Computed values

When Y₅S₆ in C2/m, #12 is calculated with r²SCAN+rVV10, the density is 4.26 g/cm³, the energy above competing phases is -9 meV/atom, the cohesive energy is 6.05 eV/atom and the states at Fermi level is 0.36 per eV per atom.

When FeS₂O₆ in P-1, #2 is calculated with r²SCAN+U, the density is 2.76 g/cm³ and the energy above competing phases is 71 meV/atom.

When GaCaGeH in P3m1, #156 is calculated with r2SCAN meta-GGA, the electronic permittivity by r2SCAN is 13.61.

When MoP in P-6m2, #187 is calculated with r2SCAN meta-GGA, the root-mean-square Fermi velocity is 6.73 10⁵ m/s, the plasma frequency along a is 5.21 eV, the plasma frequency along b is 5.21 eV and the plasma frequency along c is 6.06 eV.

We ran r2SCAN meta-GGA on the (101) face of Sn₂Al₂Ca₃SiO₁₂ in I4₁/acd, #142 and found that its surface energy is 1.93 J/m².

When TlSe-type InTlSe₂ is calculated with r2SCAN meta-GGA, the calculated band gap is 1.04 eV. Experiment gives InTlSe2 (I4/mcm) a band gap of 1.22 eV (single crystal, 300 K, indirect).

When Mg₃Mn₅O₁₆B₄ in P1, #1 (element: O) is calculated with harmonic phonons (r²SCAN, with PBEsol+U's Born charges), the root-mean-square displacement of O along one axis at 0 K by r2SCAN is 0.0549 Å and the root-mean-square displacement of O along one axis at 298 K by r2SCAN is 0.079 Å.

When Sc3ZnO in Pm-3m is calculated with r2SCAN meta-GGA, the volume is 16.4 Å³ per atom.